PBEsol on HSE06 geometries run on monoclinic ZrO2 (No. 14), C substituting for O (CO), charge +1, spin 1/2, on the O site with 3 Zr at a mean 2.09 Å, about C1 symmetry, nucleus: Zr with 6 O at 2.08 to 2.26 Å and 1 C at 2.29 Å, 2.29 Å from the atom with the most spin (remark: this charge is never the stable one; the isotropic part is numerically unsure by about 3 MHz; the isotropic part lacks core polarization) finished: isotropic component of the ⁹¹Zr hyperfine tensor = -9.64 MHz
r2SCAN on HSE06 geometries run on HfZrO4 (No. 7), Al substituting for Zr (AlZr), polar orthorhombic phase, Hf and Zr in alternate (001) planes, charge 0, spin 1/2, about C1 symmetry, nucleus: Zr with 7 O at 2.04 to 2.29 Å, 3.68 Å from the atom with the most spin (remark: a lower, rearranged state exists; the isotropic part is numerically unsure by about 3 MHz; the isotropic part lacks core polarization; in a test radical the isotropic part was over 25% off the all-electron value) finished: isotropic component of the ⁹¹Zr hyperfine tensor = 3.10 MHz